We ran AMSET without the carriers' screening of phonons (r2SCAN's bands fitted to HSE06's, with spin-orbit coupling) on Ag$_6$Sn$_9$GeP$_{12}$ (I-4, No. 82) (temperature: 900, bands: hse06, carriers: electrons, doping: 19) and found that its electron mobility at 900 K (AMSET) is 90 cm2/V·s, its electron mobility μ$_e$ at 900 K along the second-highest-mobility axis (AMSET) is 83 cm2/V·s, its polar optical phonon (POP) fraction of intrinsic electron scattering at 900 K is 95 %, its electron POP scattering rate at 900 K (undoped crystal) is 53.2 per ps, its AMSET-calculated mobility at 900 K for an electron concentration of 10¹⁹ cm⁻³ is 75 cm2/V·s and its AMSET n-type conductivity at 900 K for n = 10¹⁹ cm⁻³ is 121 S/cm.
We ran AMSET without the carriers' screening of phonons (r2SCAN's bands fitted to HSE06's, with spin-orbit coupling) on TlCuZrS$_3$ (Cmcm, No. 63) (temperature: 900, bands: hse06, carriers: electrons, doping: 19) and found that its electron mobility at 900 K (AMSET) is 3 cm2/V·s, its electron mobility μ$_e$ at 900 K along the second-highest-mobility axis (AMSET) is 0.0 cm2/V·s, its polar optical phonon (POP) fraction of intrinsic electron scattering at 900 K is 97 %, its electron POP scattering rate at 900 K (undoped crystal) is 645.5 per ps, its AMSET-calculated mobility at 900 K for an electron concentration of 10¹⁹ cm⁻³ is 3 cm2/V·s and its AMSET n-type conductivity at 900 K for n = 10¹⁹ cm⁻³ is 4 S/cm.
We ran AMSET without the carriers' screening of phonons (r2SCAN's bands fitted to HSE06's, with spin-orbit coupling) on Hg2Ni3O8 (C2/m) (temperature: 900, bands: hse06, carriers: electrons, doping: 19) and found that its electron mobility at 900 K (AMSET) is 3 cm2/V·s, its electron mobility μ$_e$ at 900 K along the second-highest-mobility axis (AMSET) is 3 cm2/V·s, its polar optical phonon (POP) fraction of intrinsic electron scattering at 900 K is 91 %, its electron POP scattering rate at 900 K (undoped crystal) is 249.2 per ps, its AMSET-calculated mobility at 900 K for an electron concentration of 10¹⁹ cm⁻³ is 3 cm2/V·s and its AMSET n-type conductivity at 900 K for n = 10¹⁹ cm⁻³ is 5 S/cm.
We ran AMSET without the carriers' screening of phonons (r2SCAN's bands fitted to HSE06's, with spin-orbit coupling) on Pd3SnO8 (P2) and found that its electron mobility at 900 K (AMSET) is 11 cm2/V·s, its AMSET power factor at 900 K and optimal electron doping is 21.4 μW/(cm K²), its S (AMSET, n$_e$ = 10¹⁹ cm⁻³, T = 900 K) is -500 uV/K, its maximum figure of merit zT under electron doping at 900 K using an assumed lattice thermal conductivity is 1.14, its electron mobility μ$_e$ at 900 K along the second-highest-mobility axis (AMSET) is 12 cm2/V·s and its electron POP scattering rate at 900 K (undoped crystal) is 90.3 per ps.